As1 Cu1 Zn2 in #225 by PET-OMat-S (machine-learned potential) => volume 15.8 Å³/atom